MoO4Tl2 (C2, #5), vanadium substitutional on Mo, on 1 of 4 sublattice sites
functional: r2SCAN+rVV10
cell spin magnetic moment: 1 μB
maximum spin magnetic moment on a single atom: 0.244 μB

L10 CuNi (P4/mmm, #123), Co substitutional on Ni, on 1 of 16 sublattice sites
functional: DFT (PBEsol)
remark: doubtful: two programs disagree under PBEsol
cell spin magnetic moment: 4.07 μB

AgIn2MnTe4 (I-42m, #121), Hg substitutional on In, on 1 of 8 sublattice sites
functional: HSE06 hybrid DFT
cell spin magnetic moment: 17.75 μB
maximum spin magnetic moment on a single atom: 4.443 μB

double perovskite Cl6Cs2NaSb, neutral missing Cl atom, 40-atom supercell
functional: r2SCAN+D3(BJ)-ATM
cell spin magnetic moment: 1 μB
maximum spin magnetic moment on a single atom: 0.380 μB